Calculated properties

SevenNet-0 (machine-learned potential) run on tetragonal Co3 Sc2 Zr1 (P4/mmm, #123) finished: shear modulus (Hill average) = 28.17 GPa, Young's modulus (Hill average) = 79.05 GPa, elastic constant C11 = 162.6 GPa, elastic constant C12 = 115.0 GPa, elastic constant C13 = 122.1 GPa, elastic constant C33 = 183.7 GPa
PBEsol run on monoclinic Na1 S2 Tl1 (C2/m, #12) finished: shear modulus (Hill average) = 22.21 GPa, Young's modulus (Hill average) = 57.15 GPa, Poisson's ratio (Hill average) = 0.287, longitudinal speed of sound in a polycrystal = 3.667 km/s, transverse speed of sound in a polycrystal = 2.005 km/s, elastic Debye temperature = 237.9 K